formula  space group  functional  energy of formation [eV/atom]
strontium zinc oxide  P4/mmm  PBEsol  -1.82